Simulation summary

Formula & Symmetry & Theory & Result \\
\hline
Ba6Mg2MnHfMo2O18 & I4/mmm & r²SCAN+U & shear modulus 90 GPa; Young's modulus 223 GPa \\
DyRuSi & Pnma & r2SCAN & volume 17.7 Å³/atom \\